According to HSE06+D3, Na$_2$HfI$_6$ (space group R-3, #148) has a unit-cell edge length a of 7.683 Å, a length of lattice vector c of 20.66 Å, a density ρ of 4.650 g/cc, a mean nearest-neighbor separation of 2.920 Å and an average interlayer distance d of 6.888 Å.
According to MS-B86bl, C$_{\mathrm{B}}$ in HfB$_{12}$ (space group Fm-3m, #225) (2.08% C) has a D(E) averaged from about 0.4 eV below to about 0.4 eV above E$_F$ of 0.093 states/eV per atom.
According to RPA@r²SCAN, V$_6$GeAs (space group Pm-3, #200) has an energy of mixing ΔE$_{mix}$ (reference states: V$_3$Ge and V$_3$As, both in space group Pm-3n) of -5.212 meV atom⁻¹.
According to DFT-LDA, the (101) surface plane of Y$_2$ScIn$_2$ (space group P4/mbm, #127) (7.6 Å film) has a work function of 3.60 eV.
According to HSE, Ge$_{\mathrm{Te}}^{0}$ (next to 2 Ag, 1 Ge and 3 Sn) in Ag$_2$Sn$_3$GeTe$_6$ (space group P-1, #2) (36-atom cell, from the pure elements) (remark: doubtful: it includes the strain energy of another functional's geometry) has a formation energy E$_f$ of 1.51 eV.
According to GGA-PBEsol, Cs$_2$AgVS$_4$ (space group Fddd, #70) has a theoretical bandgap of 1.38 eV.
At the HSE level, ScGaO$_3$ (space group C2/c, #15) shows a theoretical bandgap of 5.30 eV.
At the r²SCAN level, a neutral Au vacancy in La2AuAl6Ge4 (space group R-3m) (52-atom cell) shows an average outward relaxation of the first-neighbor shell around the defect of -0.134 Å and a max. displacement of host atoms of 0.228 Å.
At the MS-PBEl level, V$_3$Se$_3$S (space group Cm, #8) shows a net magnetization of 1.00 Bohr magnetons per atom.
At the HSE level, the (101) surface plane of ZrV$_2$Ga$_4$ (space group I4/mmm, #139) (4.0 Å film) shows a work function of 4.61 eV.
At the r²SCAN level, Ag$_2$CdSiTe$_4$ (space group I-42m, #121) shows a mean atomic volume of 31.5 A^3/atom.
At the r²SCAN level, Ta$_{\mathrm{Hf}}$ (12-fold site) in Hf$_6$VAs$_2$ (space group P31m, #157) (1 in 18) shows a D(E) averaged from about 0.4 eV below to about 0.4 eV above E$_F$ of 0.694 states/eV per atom.
At the SevenNet-l3i5 (machine-learned potential) level, Y$_6$AsBi$_4$Sb (space group C2, #5) shows an E$_f$ of -1.03 eV per atom.
At the mBEEF level, Hf$_{\mathrm{Nb}}$ in Nb$_4$N$_5$ (space group I4/m, #87) (1 in 16) shows a D(E) averaged from about 0.4 eV below to about 0.4 eV above E$_F$ of 0.206 states/eV per atom.
At the r²SCAN+rVV10 level, a neutral Sc-on-K antisite defect in cubic RuScK2O6 (space group Fm-3m, no. 225) (40-atom cell, from the pure elements) shows a formation energy E$_f$ of -4.82 eV.
At the r²SCAN level, the (110) surface plane of HfZrAuAg (space group P4mm, #99) (12.2 Å film) shows a specific surface energy of 1.63 J/m2.